Computed values

Calculations on a neutral P vacancy (site 1 of 2) in B4P3Sb [Amm2] (64-atom cell) with DFT-HSE06 (remark: doubtful: the moment doesn't fit the electron count, so bands are partly filled on this k-mesh) yield a theoretical energy gap between occupied and unoccupied states of 0.000 eV, a net μ_spin per cell of 0.750 μ_B and a largest local magnetic moment (spin contribution) of 0.172 μ_B.
Calculations on a neutral Cu vacancy (site 1 of 4) in PtPd2Cu9 [P4/mmm] (48-atom cell) with DFT-r2SCAN yield an average outward displacement of the defect's nearest neighbors of -0.026 Å and a largest displacement of a host atom of 0.036 Å.
Calculations on the (0 1 0) facet of ZnCuPd3 [Cmcm, #63] (8.3 Å film) with PET-OMat-S (machine-learned potential) yield a surface formation energy of 1.47 J/m^2.
With DFT-r2SCAN, we obtain for Hg8S6TeSe [Pm] (remark: doubtful) a formation energy of -0.19 eV/atom.
Calculations on the (10-11) facet of V6HfGe6 [P6/mmm, #191] (7.8 Å film) with DFT-PBEsol yield a workfunction of 4.47 eV.
With PBEsol+DMFT, we obtain for MoWS2Se2 [P2/m, #10] a largest paramagnetic-state d-shell local moment at long times of 0.000 μ_B and a maximum equal-time d-shell moment of 1.728 μ_B.
With DFT-PBEsol, we obtain for AlZn2SbO6 [R3] a V/N of 10.1 Å^3/atom.
With DFT-r2SCAN, we obtain for Au3BaSi [C2/m, #12] a N(E) within ~0.4 eV of EF of 0.399 states/eV per atom.
With PET-OMat-S (machine-learned potential), we obtain for a neutral Ca vacancy (site 1 of 2) in Ca8As5P [I-4, #82] (28-atom cell, from the pure elements) an E_form of 2.67 eV.
With DFT-r2SCAN, we obtain for a neutral Ge vacancy (5-fold site) in ZnCu4Ca2Ge3 [P-4m2, #115] (30-atom cell) an average outward displacement of the defect's nearest neighbors of -0.443 Å and a largest displacement of a host atom of 2.723 Å.
Calculations on the (010) surface of Y3Sn7 [Cmmm] (13.1 Å film) with MVS yield a workfunction of 3.96 eV.
Calculations on the (1 0 0) facet of ZnSrAsF [P4/nmm, #129] (8.1 Å film) with DFT (LDA) (remark: doubtful: it includes the strain energy of another functional's geometry) yield a surface formation energy of 0.79 J/m^2.